First-principles data

formula  space group  system  method  remark  Seebeck coefficient at 900 K (doping 1e+18 per cm³) [μV/K]  Seebeck coefficient at 900 K (doping 1e+19 per cm³) [μV/K]  Seebeck coefficient at 900 K (doping 1e+20 per cm³) [μV/K]  Seebeck coefficient at 900 K (doping 1e+21 per cm³) [μV/K]
C6H3Li2N3O7  P21  electrons  r2SCAN + spin-orbit coupling  -  -771  -573  -374  -174
Pt(SO4)2  C2/m  negative charge carriers (e⁻)  HSE06 + spin-orbit coupling  -  -786  -588  -390  -197
CsTa(PO4)2  C2/m  negative charge carriers (e⁻)  HSE06 + spin-orbit coupling  -  -722  -524  -328  -146
ZnSiO3  Ibam  holes  r2SCAN + spin-orbit coupling  The holes are so heavy that they may hop rather than move in bands, which the calculation assumes  912  714  516  319
Y2Mo3O12  Pba2  negative charge carriers (e⁻)  DFT-HSE06  -  -705  -507  -309  -115
In2Te2Se  Cc  holes  HSE06 + spin-orbit coupling  -  633  436  250  97
TaFeP  Pnma  negative charge carriers (e⁻)  HSE06 + spin-orbit coupling  -  -8  -8  -8  -10
La2BiCuS5  Pnma  holes  r2SCAN + spin-orbit coupling  The undoped crystal's own electrons and holes change the coefficient by 10 μV/K or more up to 10¹⁸ per cm³ at 900 K, and the second set's often at heavier doping and lower temperature too. Those values hang on the gap, and on giving electrons and holes the same relaxation time. r2SCAN usually makes a gap too narrow. HSE06 gives these bands a gap of 1.56 eV  430  556  364  172
B-Nb2O5  -  negative charge carriers (e⁻)  HSE06 + spin-orbit coupling  -  -791  -593  -396  -208
Ca2Nb2O7  C2/m  holes  r2SCAN + spin-orbit coupling  -  885  686  488  291
PbZrO3  Pbam  holes  HSE06 + spin-orbit coupling  -  691  493  297  117
ZnCrO4  Cmcm  negative charge carriers (e⁻)  HSE06 + spin-orbit coupling  -  -794  -596  -398  -210